* TcMn4Os3 (P-6m2), (20-21) surface: r2SCAN surface energy γ 2.5 J/m^2
* SiSe3 (C2/m): r²SCAN+rVV10 mean atomic volume 29 Å³/atom
* orthorhombic Re2Si (Cmcm, #63): r2SCAN formation energy per atom -0.1 eV per atom
* TaPd2Ge3 (Pnma): r2SCAN volumetric mass density 10.07 g cm⁻³, energy above the convex hull of competing phases 135 meV per atom, E_coh 4.89 eV per atom, density of states at the Fermi level 0.33 per eV per atom
* VTeF (P2/m): r²SCAN+rVV10 mean atomic volume 19 Å³/atom
* EuHf2Sb2 (I4/mmm): the learned potential PET-OMATPES, at its own relaxed structure and not DFT's V_0 (MLIP-relaxed structure) 26.46 Å³/atom, MLIP formation energy (MLIP-relaxed structures) -0.641 eV per atom, ΔE_MLIP vs. competing phases (all phases MLIP-relaxed) 185 meV per atom
* B17C5 (C2): r2SCAN incompressibility 253 GPa
* orthorhombic MgSi3 (Cmcm, #63): r2SCAN magnetic moment 0.0 μ_B/atom
* tetragonal MoOBr2 (molybdenum(IV) oxybromide) (P42/mcm, #132): r²SCAN+U+rVV10 incompressibility 38 GPa
* monoclinic Cr3La (C2/m, #12): r2SCAN formation energy per atom 0.3 eV per atom
* SnTaO2N (P-1), (001) surface: r²SCAN+rVV10 surface energy γ 0.1 J/m^2
* hexagonal PbCdSr (P63mc, #186): r2SCAN magnetic moment 0.0 μ_B/atom
* tetragonal BeMgTe2 (I-42d, #122): HSE06 HSE06 integrated intensity of the strongest infrared band 422 km/mol per formula unit, HSE06 total integrated infrared absorption intensity per unit volume 12.93 km/mol per Å³, HSE06 IR intensity ratio I_max/ΣI 30 %, HSE06 maximum zone-center phonon frequency without the non-analytical term correction 461 1/cm
* orthorhombic Hf2Sb (Pnnm, #58): r2SCAN calculated band gap E_g 0.0 eV
* trigonal VHfAg2O5 (P-3, #147): r²SCAN+U volumetric mass density 6.01 g cm⁻³, energy above the convex hull of competing phases 75 meV per atom, density of states at the Fermi level 0.11 per eV per atom
* triclinic RuBi2O7 (P1, #1): r²SCAN+rVV10 mean atomic volume 13 Å³/atom
* monoclinic ScFeGeSe5 (P21/m, #11): r²SCAN+rVV10 mean atomic volume 24 Å³/atom
* BiCl (P-3m1): optB86b-vdW mean atomic volume 40 Å³/atom
* rhombohedral FeCoSe3 (R3c, #161): r²SCAN+rVV10 mean atomic volume 17 Å³/atom
* tetragonal CrV3Zr4As4 (P4/mmm, #123): r2SCAN volumetric mass density 7.13 g cm⁻³, energy above the convex hull of competing phases 28 meV per atom, E_coh 5.24 eV per atom, density of states at the Fermi level 0.52 per eV per atom
* monoclinic SiSb4 (P21/m, #11), treated as non-magnetic: r²SCAN+rVV10 formation energy per atom 0.0 eV per atom
* rhombohedral BiPbTe3 (R-3, #148), (10-17) slab: r²SCAN+rVV10 (remark: perhaps lowered by a distortion) surface energy γ 0.2 J/m^2
* tetragonal ZrMnSe3 (I41/amd, #141): r²SCAN+rVV10 mean atomic volume 25 Å³/atom
* triclinic Ni2SiO5 (P-1, #2): r²SCAN+U calculated direct gap E_g^dir 0.50 eV
* monoclinic FeVO4H2 (Pm, #6): r²SCAN+U incompressibility 149 GPa
* cubic BaSi2 (barium silicide) (P4332, #212): r²SCAN+rVV10 rigidity modulus 39 GPa, tensile modulus 96 GPa
* hexagonal Be2MoC2 (P63/mmc, #194): r2SCAN incompressibility 277 GPa
* tetragonal V7O8 (I-42m, #121): r2SCAN formation energy per atom -2.4 eV per atom
* monoclinic ScAgS2 (C2, #5): r2SCAN magnetic moment 0.0 μ_B/atom
* orthorhombic Fe2ThSiC (Cmcm, #63): r2SCAN magnetic moment 0.0 μ_B/atom
* tetragonal Li4O (P4/nmm, #129): r2SCAN magnetic moment 0.0 μ_B/atom
* rhombohedral Bi7Rh7V6 (R3, #146): LDA incompressibility 145 GPa